Calculated properties

fluorinated m-ZrO2(-111) with 18.0 F/nm², top Zr atom (originally bonded to 6 F; already out on the surface, 6.4 Å from its lattice site) carrying 2 OiPr (the surface has 2 F fewer), restructured surface, 1.33 nm² supercell by r2SCAN+rVV10 (remark: includes a rearrangement of the surface; the surface has many rebuilt forms, and lower ones may exist; the surface is metastable, as it has a lower form) => net Bader charge on the Zr atom 2.72 e, net Bader charge of all ligands -1.10 e, displacement of the Zr atom toward the vacuum -1.28 Å, shortest surface bond of the Zr atom 2.13 Å, remaining back-bond count of the Zr atom to the surface 3
β-phase ZrF4(100) with a single added ZrF4 unit, added Zr atom (originally bonded to 6 F) carrying 2 CO, 1.54 nm² surface cell by r2SCAN+rVV10 => net Bader charge on the Zr atom 2.82 e, net Bader charge of all ligands 0.13 e, displacement of the Zr atom toward the vacuum -0.05 Å, shortest surface bond of the Zr atom 1.97 Å, remaining back-bond count of the Zr atom to the surface 4